Computed values

At the BLYP level, Ag₃AsSe₄ in P4̄3m (remark: doubtful) shows a density of states within about 0.2 eV of the Fermi level of 0.727 states/eV per atom.

According to AM05, BaPt₂Zn₂ in I4/mmm has a density of states within about 0.2 eV of the Fermi level of 0.389 states/eV per atom.

At the HSE06 hybrid DFT level, ZrPtAg2 in Cmcm shows a density of states within about 0.2 eV of the Fermi level of 0.424 states/eV per atom.

According to r2SCAN+D3(BJ), Sr₃GeO in Pm3̄m (same cell size and shape as Ca₃GeO) has a density of states within about 0.2 eV of the Fermi level of 0.027 states/eV per atom.

According to DFT-LDA, Cu₂AlSi in Fm3̄m (remark: doubtful) has a density of states within about 0.2 eV of the Fermi level of 0.491 states/eV per atom and a mean Fermi velocity of 8.898 10⁵ m/s.

At the HISS level, CoMo₃ in Immm (+0.5% [001] uniaxial strain) shows a density of states within about 0.2 eV of the Fermi level of 0.480 states/eV per atom, a spin polarisation near the Fermi level of -0.21 % and a largest spin moment on one atom of 2.092 μB.

According to r2SCAN meta-GGA, VNb₂ in P3̄m1 has a density of states within about 0.2 eV of the Fermi level of 1.540 states/eV per atom, a Drude plasma energy (mean over directions) of 6.524 eV, a Drude plasma energy (in the basal plane) of 6.386 eV, a Drude plasma energy (along c) of 6.790 eV, a resistivity times mean free path, ρλ (mean over directions) of 5.193 10⁻¹⁶ Ω m² and a resistivity times mean free path, ρλ (in the basal plane) of 5.323 10⁻¹⁶ Ω m².

According to DFT (PBEsol), Nb₂Ti₂CN in Pm (remark: doubtful: it relaxed to a cell whose proportions differ from the given one's by over 8%) has a density of states within about 0.2 eV of the Fermi level of 0.474 states/eV per atom, a shear modulus (Hill average) of 106.2 GPa, a Young's modulus (Hill average) of 274.5 GPa, a Drude plasma energy (mean over directions) of 2.992 eV, a resistivity times mean free path, ρλ (mean over directions) of 17.93 10⁻¹⁶ Ω m² and a Poisson's ratio (Hill average) of 0.292.

According to r2SCAN meta-GGA, MgIn2P2 in P63/mmc has a density of states within about 0.2 eV of the Fermi level of 0.035 states/eV per atom.

According to DFT-LDA, MgSnTe₂ in R3̄m has a density of states within about 0.2 eV of the Fermi level of 0.051 states/eV per atom.

At the DFT (PBEsol) level, ScHfSnN in P6₃mc shows a density of states within about 0.2 eV of the Fermi level of 0.393 states/eV per atom, a shear modulus (Hill average) of 84.51 GPa, a Young's modulus (Hill average) of 210.8 GPa, an elastic constant C11 of 243.1 GPa, an elastic constant C12 of 68.05 GPa and an elastic constant C13 of 97.56 GPa.

At the r2SCAN-L level, MgTa2C in P63/mmc shows a density of states within about 0.2 eV of the Fermi level of 0.349 states/eV per atom.

At the HISS level, Ti2Mo2C3 in C2/m shows a density of states within about 0.2 eV of the Fermi level of 0.275 states/eV per atom.

At the r2SCAN+SOC level, MgY₂Ag in Fm3̄m shows a density of states within about 0.2 eV of the Fermi level of 0.940 states/eV per atom and a mean Fermi velocity of 3.352 10⁵ m/s.

At the optB88-vdW level, MgZr₂Rh in P4mm (pressurized to 6 GPa) shows a density of states within about 0.2 eV of the Fermi level of 0.487 states/eV per atom and a mean Fermi velocity of 4.106 10⁵ m/s.

At the r2SCAN meta-GGA level, ScHf₄Ti in Amm2 (+1.2% biaxial strain parallel to (100)) shows a density of states within about 0.2 eV of the Fermi level of 0.695 states/eV per atom, an energy relative to the unstrained cell of 3.697 meV/atom and a mean in-plane stress, positive in tension of 2.288 GPa.

According to HSE06 hybrid DFT, ZrGa₂ in P6/mmm (shear strain of +1.5% between the [0001] and [112̄0] directions) has a density of states within about 0.2 eV of the Fermi level of 0.163 states/eV per atom, an energy relative to the unstrained cell of 1.051 meV/atom and a shear stress of 1.262 GPa.

At the BLYP level, HfTaAg in P4/nmm shows a density of states within about 0.2 eV of the Fermi level of 0.850 states/eV per atom.

According to LDA+SOC, ZrTaN₂ in P3̄m1 has a density of states within about 0.2 eV of the Fermi level of 0.413 states/eV per atom and a mean Fermi velocity of 4.840 10⁵ m/s.

At the HSE06 hybrid DFT level, Ga₃Pt₂ in P3̄m1 shows a density of states within about 0.2 eV of the Fermi level of 0.196 states/eV per atom.

At the r2SCAN meta-GGA level, Ru₃CuAl₂ in P3m1 (same cell size and shape as Ag₃CuAl₂) shows a density of states within about 0.2 eV of the Fermi level of 0.903 states/eV per atom, a Drude plasma energy (mean over directions) of 3.891 eV, a Drude plasma energy (in the basal plane) of 4.417 eV, a Drude plasma energy (along c) of 2.531 eV, a resistivity times mean free path, ρλ (mean over directions) of 11.33 10⁻¹⁶ Ω m² and a resistivity times mean free path, ρλ (in the basal plane) of 8.481 10⁻¹⁶ Ω m².

At the WC level, Mo₃Ir in Pm3̄n (pressurized to 5 GPa) shows a density of states within about 0.2 eV of the Fermi level of 1.106 states/eV per atom.

According to optB88-vdW, Hf₃ZrN₄ in P4/mmm has a density of states within about 0.2 eV of the Fermi level of 0.307 states/eV per atom.

According to OFR2, Y4Ga2O in I4/mmm (remark: doubtful: the average over energy may be far from the value at the Fermi level itself, and can even change the other way) has a density of states within about 0.2 eV of the Fermi level of 0.440 states/eV per atom.

According to HSE06 hybrid DFT, Au₂AgZn in R3̄m has a density of states within about 0.2 eV of the Fermi level of 0.211 states/eV per atom and a mean Fermi velocity of 13.93 10⁵ m/s.

At the r2SCAN meta-GGA level, Y2C in P63/mmc shows a density of states within about 0.2 eV of the Fermi level of 0.778 states/eV per atom and an energy relative to the R-3m structure of 33.42 meV/atom.

According to HSE12s, PtCu3 in R-3m has a density of states within about 0.2 eV of the Fermi level of 0.243 states/eV per atom and a mean Fermi velocity of 11.77 10⁵ m/s.

According to HLE17, CoB in Pnma (+1.6% biaxial strain in the (001) plane, other dimensions held) has a density of states within about 0.2 eV of the Fermi level of 0.233 states/eV per atom.

According to BEEF-vdW, TiNi₆In in P4/mmm has a density of states within about 0.2 eV of the Fermi level of 0.868 states/eV per atom.

According to DFT (PBEsol), TaTi₂Ru in P4/mmm (same cell size and shape as ZrTi₂Ru) has a density of states within about 0.2 eV of the Fermi level of 0.909 states/eV per atom, a mean Fermi velocity of 3.600 10⁵ m/s, a Drude plasma energy (mean over directions) of 4.716 eV, a Drude plasma energy (in the basal plane) of 5.287 eV, a Drude plasma energy (along c) of 3.288 eV and a resistivity times mean free path, ρλ (mean over directions) of 9.501 10⁻¹⁶ Ω m².

At the DFT (PBEsol) level, FeNi₂MgN in P4/mmm shows a density of states within about 0.2 eV of the Fermi level of 0.632 states/eV per atom, a spin polarisation near the Fermi level of 33.45 %, a shear modulus (Hill average) of 86.69 GPa, a Young's modulus (Hill average) of 225.5 GPa, an elastic constant C11 of 329.0 GPa and an elastic constant C12 of 111.7 GPa.

At the HSE03 level, K₃ZnF₆ in P1̄ (+3% biaxial strain in (001), no Poisson relaxation) (remark: doubtful: a missing or small moment may come from starting with too little spin, or none) shows a density of states within about 0.2 eV of the Fermi level of 0.668 states/eV per atom.